Calculated properties

With HSE06, we obtain for stannite Ag2ZnSiSe4 a calculated band gap of 1.39 eV.
Calculations on SrGa2S2Se2 in Cccm, No. 66 with HSE06 yield a lowest zone-centre optic mode frequency (negative when imaginary) of 51.91 1/cm.
Calculations on AuCuGa2Se4 in I-42m, No. 121 with r2SCAN yield a heat of formation of -0.46 eV per atom.
With PBE0+SOC, we obtain for ZnPbF6 in R-3, No. 148 (+3% uniaxial strain along [1-100]) a calculated direct gap E_g,dir of 4.896 eV, an E_strain of 1.094 meV/atom and a σ (uniaxial, tension positive) of 0.788 GPa.
Calculations on Y3AlN in Pm-3m, No. 221 with r2SCAN+rVV10 yield an average volume per atom of 21.5 Å³ per atom.
With PBEsol+U, we obtain for SrZrP2O8 in C2/m, No. 12 a calculated band gap of 4.11 eV.
Calculations on cadmium monosulfide in P63mc, No. 186 with PBE0 yield a calculated band gap of 2.83 eV. When CdS (phase not stated) is measured, the band gap is 2.4 eV (bulk crystal).
Calculations on ordered ZrPtSe3.5Te0.5 in P3m1, No. 156 (+1.5% uniaxial strain along [1-100]) with r2SCAN+D3(BJ) (remark: without LO-TO splitting) yield a highest Γ-point phonon frequency of 260 1/cm.
With HISS, we obtain for Ta2NbGe6 in C222, No. 21 a calculated band gap of 0.00 eV.
With PBEsol+U, we obtain for Mg4ZnCdO6 in C2/m, No. 12 a mean electronic dielectric constant ε_∞ of 3.927 and a long-wavelength index of refraction (isotropic average) of 1.982.
Calculations on TiCuB in P-3m1, No. 164 (on the lattice of TiAuB) with HISS yield a calculated band gap of 0.00 eV.
With HSE06+D3(BJ), we obtain for LiYTe2 in R3m, No. 160 a lowest zone-centre optic mode frequency (negative when imaginary) of 18.11 1/cm.
Calculations on SnBiO2Cl in I4mm, No. 107 with HSE06 yield an electron effective mass of 0.30 mₑ.
With r2SCAN, we obtain for Ni2AgSb in Fm-3m, No. 225 (on the lattice of Ni2CuSb) a net magnetization of 0.00 μB/atom.
Calculations on LiTaN2 in I-42d, No. 122 with MS-B86bl (remark: doubtful) yield a hole eff. mass (directional harmonic avg.) of 1.507 mₑ.
Calculations on Zn5Al2S8 in I-4m2, No. 119 with PET-OMat-S (machine-learned potential) yield a lowest zone-centre optic mode frequency (negative when imaginary) of 64.60 1/cm, an average κ_L at 300 K of 8.837 W m-1 K-1, a κ_lat ⊥ c at 300 K of 8.496 W m-1 K-1, a κ_L,c(300 K) of 9.519 W m-1 K-1 and a lattice thermal conductivity (κ_xx + κ_yy + κ_zz)/3 at 300 K with one isotope per element of 9.151 W m-1 K-1.
With QSGW, we obtain for half-Heusler LiCdP in F-43m, No. 216 a calculated direct gap E_g,dir of 1.636 eV. When it is measured, the band gap is 1.3 eV (half-Heusler).
With GAM, we obtain for ordered In1.5Ga0.5NAs in Cm, No. 8 an average volume per atom of 21.5 Å³ per atom.
Calculations on NaAgGa2Te4 in I-4, No. 82 (-1.5% biaxial strain in the (001) plane) with WC yield a calculated band gap of 0.75 eV.
With mBEEF, we obtain for NbWRu6Si4 in I4/mmm, No. 139 (-0.5% uniaxial strain along [001]) a N(E) within ~0.4 eV of E_F of 0.434 states/eV per atom, an E_strain of 0.333 meV/atom and a σ (uniaxial, tension positive) of -1.766 GPa.
With r2SCAN, we obtain for ordered Hg0.8Zn0.2Se0.8Te0.2 in Imm2, No. 44 an average volume per atom of 29.3 Å³ per atom.
Calculations on LaScCu2 in P4/mmm, No. 123 with BEEF-vdW yield a N(E) within ~0.2 eV of E_F of 0.941 states/eV per atom and an average band velocity magnitude at E_F of 3.625 10⁵ m/s.
With HSE06, we obtain for Zn2SnSiAs4 in I-42m a calculated direct gap E_g,dir of 0.738 eV.
With r2SCAN-L, we obtain for barium zirconium oxide in I4/mcm, No. 140 (+3% biaxial strain in the (001) plane) an E_strain of 23.57 meV/atom and an average in-plane stress (tensile positive) of 8.692 GPa.